YMg<sub>5</sub>Pt<sub>6</sub> (P2/m); r2SCAN (remark: metallic, and in good metals electrons carry most of the heat); Pugh's ductility index (B/G): 2.34; compressional wave velocity: 4.21 km s⁻¹; transverse acoustic velocity: 2.20 km s⁻¹; mean acoustic wave velocity: 2.46 km s⁻¹; Debye temperature: 287 K; minimum lattice thermal conductivity κ<sub>min</sub>: 0.74 W/(m K)
TbMo<sub>6</sub>Se<sub>8</sub> Chevrel phase; r2SCAN (remark: metallic, and in good metals electrons carry most of the heat); Pugh's ductility index (B/G): 2.02; compressional wave velocity: 4.26 km s⁻¹; transverse acoustic velocity: 2.32 km s⁻¹; mean acoustic wave velocity: 2.59 km s⁻¹; Debye temperature: 281 K; minimum lattice thermal conductivity κ<sub>min</sub>: 0.66 W/(m K)
Sr<sub>3</sub>Ag<sub>2</sub>Fe<sub>2</sub>O<sub>5</sub>S<sub>2</sub> (I4/mmm); r2SCAN; Pugh's ductility index (B/G): 2.03; compressional wave velocity: 5.34 km s⁻¹; transverse acoustic velocity: 2.91 km s⁻¹; mean acoustic wave velocity: 3.25 km s⁻¹; Debye temperature: 388 K; minimum lattice thermal conductivity κ<sub>min</sub>: 1.0 W/(m K)
CaNiSi<sub>2</sub>O<sub>6</sub> clinopyroxene; r2SCAN+U; Pugh's ductility index (B/G): 1.79; compressional wave velocity: 7.56 km s⁻¹; transverse acoustic velocity: 4.28 km s⁻¹; mean acoustic wave velocity: 4.76 km s⁻¹; Debye temperature: 638 K; minimum lattice thermal conductivity κ<sub>min</sub>: 1.8 W/(m K)
ScWFe (Imma); r2SCAN (remark: metallic, and in good metals electrons carry most of the heat); Pugh's ductility index (B/G): 2.11; compressional wave velocity: 4.91 km s⁻¹; transverse acoustic velocity: 2.64 km s⁻¹; mean acoustic wave velocity: 2.95 km s⁻¹; Debye temperature: 346 K; minimum lattice thermal conductivity κ<sub>min</sub>: 0.88 W/(m K)
Sc<sub>3</sub>ZrGe<sub>2</sub>C<sub>2</sub> (P3m1); r2SCAN (remark: metallic, and in good metals electrons carry most of the heat); Pugh's ductility index (B/G): 1.45; compressional wave velocity: 6.83 km s⁻¹; transverse acoustic velocity: 4.09 km s⁻¹; mean acoustic wave velocity: 4.53 km s⁻¹; Debye temperature: 529 K; minimum lattice thermal conductivity κ<sub>min</sub>: 1.3 W/(m K)
C<sub>12</sub>H<sub>8</sub>MnN<sub>4</sub>S<sub>2</sub> (C2/c); r2SCAN+rVV10; Pugh's ductility index (B/G): 2.00; compressional wave velocity: 3.60 km s⁻¹; transverse acoustic velocity: 1.97 km s⁻¹; mean acoustic wave velocity: 2.20 km s⁻¹; Debye temperature: 289 K; minimum lattice thermal conductivity κ<sub>min</sub>: 0.82 W/(m K)
ErWO<sub>4</sub>Br (P-1); r2SCAN; Pugh's ductility index (B/G): 2.25; compressional wave velocity: 3.81 km s⁻¹; transverse acoustic velocity: 2.02 km s⁻¹; mean acoustic wave velocity: 2.25 km s⁻¹; Debye temperature: 258 K; minimum lattice thermal conductivity κ<sub>min</sub>: 0.65 W/(m K)
TaMnFeAl (F-43m); r2SCAN (remark: metallic, and in good metals electrons carry most of the heat); Pugh's ductility index (B/G): 2.10; compressional wave velocity: 5.16 km s⁻¹; transverse acoustic velocity: 2.79 km s⁻¹; mean acoustic wave velocity: 3.11 km s⁻¹; Debye temperature: 381 K; minimum lattice thermal conductivity κ<sub>min</sub>: 1.0 W/(m K)
chalcopyrite InAlAs2 (I-42d); r2SCAN+rVV10; Pugh's ductility index (B/G): 1.90; compressional wave velocity: 4.93 km s⁻¹; transverse acoustic velocity: 2.74 km s⁻¹; mean acoustic wave velocity: 3.05 km s⁻¹; Debye temperature: 310 K; minimum lattice thermal conductivity κ<sub>min</sub>: 0.67 W/(m K)
CrGeNbO6 (P42nm); r2SCAN+U; Pugh's ductility index (B/G): 1.98; compressional wave velocity: 8.36 km s⁻¹; transverse acoustic velocity: 4.60 km s⁻¹; mean acoustic wave velocity: 5.12 km s⁻¹; Debye temperature: 700 K; minimum lattice thermal conductivity κ<sub>min</sub>: 2.1 W/(m K)
ScHf<sub>4</sub>NbSi<sub>4</sub> (P4/m); r2SCAN (remark: metallic, and in good metals electrons carry most of the heat); Pugh's ductility index (B/G): 1.46; compressional wave velocity: 5.60 km s⁻¹; transverse acoustic velocity: 3.35 km s⁻¹; mean acoustic wave velocity: 3.71 km s⁻¹; Debye temperature: 423 K; minimum lattice thermal conductivity κ<sub>min</sub>: 1.0 W/(m K)
Ho<sub>2</sub>Ni<sub>12</sub>P<sub>7</sub> (P-6); r2SCAN (remark: metallic, and in good metals electrons carry most of the heat); Pugh's ductility index (B/G): 2.38; compressional wave velocity: 6.00 km s⁻¹; transverse acoustic velocity: 3.11 km s⁻¹; mean acoustic wave velocity: 3.48 km s⁻¹; Debye temperature: 451 K; minimum lattice thermal conductivity κ<sub>min</sub>: 1.3 W/(m K)
VAs3O9 (Cc); r2SCAN+U; Pugh's ductility index (B/G): 1.47; compressional wave velocity: 4.95 km s⁻¹; transverse acoustic velocity: 2.95 km s⁻¹; mean acoustic wave velocity: 3.27 km s⁻¹; Debye temperature: 407 K; minimum lattice thermal conductivity κ<sub>min</sub>: 1.1 W/(m K)
Ca<sub>8</sub>Y (I4/mmm); r2SCAN (remark: metallic, and in good metals electrons carry most of the heat); Pugh's ductility index (B/G): 2.22; compressional wave velocity: 4.19 km s⁻¹; transverse acoustic velocity: 2.22 km s⁻¹; mean acoustic wave velocity: 2.48 km s⁻¹; Debye temperature: 213 K; minimum lattice thermal conductivity κ<sub>min</sub>: 0.40 W/(m K)
C<sub>8</sub>H<sub>14</sub>N<sub>4</sub>O (P-1); r2SCAN+rVV10; Pugh's ductility index (B/G): 1.98; compressional wave velocity: 3.91 km s⁻¹; transverse acoustic velocity: 2.15 km s⁻¹; mean acoustic wave velocity: 2.40 km s⁻¹; Debye temperature: 352 K; minimum lattice thermal conductivity κ<sub>min</sub>: 1.1 W/(m K)